bismuth oxyfluoride (space group P4mm); DFT (PBE); formation energy: -1.76 eV per atom